rev-vdW-DF2 gives SiBrI3 adsorbed on the Si-terminated (112) surface of tetragonal MoSi2 (remark: this method missed its lab check on binding energies) a free energy of adsorption with harmonic vibrational contributions at 200 °C and 10 Pa of 0.51 eV, a free energy of adsorption with harmonic vibrational contributions at 300 °C and 10 Pa of 0.77 eV and a free energy of adsorption with harmonic vibrational contributions at 400 °C and 10 Pa of 1.04 eV. r2SCAN+rVV10//rev-vdW-DF2 gives adsorbed CH2CO on Mo(321) (remark: the same calculation in rev-vdW-DF2 missed its lab check on binding energies) a free energy of adsorption with harmonic vibrational contributions at 200 °C and 10 Pa of -1.97 eV, a free energy of adsorption with harmonic vibrational contributions at 300 °C and 10 Pa of -1.69 eV and a free energy of adsorption with harmonic vibrational contributions at 400 °C and 10 Pa of -1.42 eV. RPBE//rev-vdW-DF2 gives CH2CHCHCH2 adsorbed on Ir(111) (remark: the same calculation in rev-vdW-DF2 missed its lab check on binding energies) a free energy of adsorption with harmonic vibrational contributions at 200 °C and 10 Pa of 0.42 eV, a free energy of adsorption with harmonic vibrational contributions at 300 °C and 10 Pa of 0.72 eV and a free energy of adsorption with harmonic vibrational contributions at 400 °C and 10 Pa of 1.01 eV. r2SCAN+rVV10//rev-vdW-DF2 predicts that adsorbed RuO4 on Ru(0001) (remark: the same calculation in rev-vdW-DF2 missed its lab check on binding energies; some starts fell apart, so it may be short-lived) has a free energy of adsorption with harmonic vibrational contributions at 200 °C and 10 Pa of -4.24 eV, a free energy of adsorption with harmonic vibrational contributions at 300 °C and 10 Pa of -3.99 eV and a free energy of adsorption with harmonic vibrational contributions at 400 °C and 10 Pa of -3.75 eV.